(0 1 0)-oriented Ga1 Pt2 Zr2 surface [C2/c], film 11.2 angstroms in thickness by HSE => density of states within about 0.2 eV of the Fermi energy 0.567 states/eV per atom
(1 0 0)-oriented Ge3 Si1 Ti1 W1 surface [C2], film 8.4 angstroms in thickness by r2SCAN+SOC => density of states within about 0.2 eV of the Fermi energy 0.439 states/eV per atom